[HSE06 ΔSCF] Al2O3 on Al0.25Ga0.75N(0001), Al atom (bonded to 4 O at 1.75 to 1.78 Å; 2.2 Å from the defect's centre; 4.4 Å into the amorphous Al2O3 from the interface at the Ga face (0001) of Al0.25Ga0.75N) at interstitial H (charge +1; 4.9 Å into the amorphous Al2O3 from the interface at the N face (000-1) of Al0.25Ga0.75N) in a stack (remark: atoms' shifts narrowly missed their lab check; one small model of the interface; the glass has partly ordered; the frozen core made Al's shifts 12% off in test molecules): Al 2p core-level shift (CLS) referenced to the same atom in the defect-free cell = 1.22 eV
[PBEsol ΔSCF on r2SCAN geometries] 4H-silicon carbide, N-for-C substitution complexed with an Al-for-Si substitution (N_C–Al_Si), 4H polytype, charge 0, on the Si site with 4 C at 1.88 to 1.89 Å and the C site with 4 Si at 1.88 to 1.90 Å, atom: Al with 3 C at 1.96 to 1.97 Å and 1 N at 2.00 Å, part of the defect (remark: such values missed their lab check, which had only other elements): Al 2p core-level binding energy shift relative to substitutional Al on the Si site in charge state -1 = 1.02 eV
[HSE06 ΔSCF] all-amorphous Al2O3-on-InGaZn4O7 stack, Al atom (bonded to 4 O at 1.74 to 1.89 Å; 2.6 Å from the defect's centre; 2.2 Å into the amorphous Al2O3 from the interface) at interstitial O (charge 0; 1.4 Å into the amorphous Al2O3 from the interface) in a stack (remark: atoms' shifts narrowly missed their lab check; one small model of the interface; includes a wider rearrangement of the stack; atoms move off their sites; the frozen core made Al's shifts 12% off in test molecules): Al 2p core-level shift (CLS) referenced to the same atom in the defect-free cell = -0.02 eV
[LAK ΔSCF on r2SCAN geometries] amorphous Al2O3 layer between (110)-oriented tungsten electrodes with an additional 6.2 oxygen atoms per square nanometre, Al atom (bonded to 4 O at 1.75 to 1.91 Å and 1 F at 1.81 Å; bonded to the added F; 3.0 Å into the amorphous Al2O3 from the electrode's outer plane) at F on O's site (1.8 Å into the amorphous Al2O3 from the electrode's outer plane) in a stack (remark: atoms' shifts narrowly missed their lab check; one small model of the interface; the stack has a lower, rebuilt form; includes a wider rearrangement of the stack; atoms move off their sites; the shift's zero is unsure by a few tenths of an eV; the frozen core made Al's shifts 12% off in test molecules): Al 2p core-level shift relative to the mean binding energy 3 to 5.5 Å from the metal in defect-free amorphous Al2O3 = -0.46 eV
[PBEsol ΔSCF on HSE06 geometries] Al2O3 layer on the (110) surface of In0.5Ga0.5As, Al atom (bonded to 1 F at 1.79 Å, 3 O at 1.83 to 1.90 Å and 1 As at 2.51 Å; bonded to the added F; 1.6 Å into the amorphous Al2O3 from the interface) at an As dangling bond (backed by two Ga and one In) with added F (charge -2; 0.7 Å into the amorphous Al2O3 from the interface) in a stack (remark: atoms' shifts narrowly missed their lab check; one small model of the interface; the alloy is an ordered stand-in; the passivant doesn't stay bonded at the defect; the defect has rebonded away from its first site; the frozen core made Al's shifts 12% off in test molecules): Al 2p CLS vs. mean BE inside defect-free a-Al2O3 = -1.34 eV, initial-state part of ΔEB(Al 2p) w.r.t. the mean EB of interior sites in amorphous Al2O3 with the defect absent = -0.76 eV, final-state term in ΔEB(Al 2p), taking the interior mean of the defect-free amorphous Al2O3 as zero = -0.58 eV
[r2SCAN ΔSCF on HSE06 geometries] all-amorphous Al2O3-on-InGaZnO4 stack, Al atom (bonded to 5 O at 1.72 to 1.95 Å; 2.5 Å from the defect's centre; 3.3 Å into the amorphous Al2O3 from the interface) at an O vacancy with added S (charge +4; 5.3 Å into the amorphous Al2O3 from the interface) in a stack (remark: atoms' shifts narrowly missed their lab check; one small model of the interface; includes a wider rearrangement of the stack; atoms move off their sites; the frozen core made Al's shifts 12% off in test molecules): Al 2p CLS vs. mean BE inside defect-free a-Al2O3 = 2.12 eV
[HSE06 ΔSCF on r2SCAN geometries] cubic scandium oxide, F-for-O substitution complexed with an Al-for-Sc substitution (F_O–Al_Sc), charge -1, on the Sc site with 6 O at 2.12 Å, atom: Al with 5 O at 1.87 to 1.97 Å and 1 F at 1.94 Å, part of the defect (remark: such values missed their lab check, which had only other elements): Al 2p core-level binding energy shift relative to substitutional Al on the Sc site in charge state 0 = -0.06 eV
[HSE06 ΔSCF] Al2O3/4H-SiC(0001), Al atom (bonded to 3 O at 1.81 to 1.90 Å, 1 C at 2.01 Å and 1 F at 2.15 Å; bonded to the added F; 1.0 Å into the amorphous Al2O3 from the interface at the C face (000-1) of 4H-SiC) at a C dangling bond (backed by three Si) with added F (charge 0; 0.4 Å into the 4H-SiC from the interface at the C face (000-1) of 4H-SiC) in a stack (remark: atoms' shifts narrowly missed their lab check; one small model of the interface; includes a wider rearrangement of the stack; the frozen core made Al's shifts 12% off in test molecules): Al 2p CLS vs. mean BE inside defect-free a-Al2O3 = -0.04 eV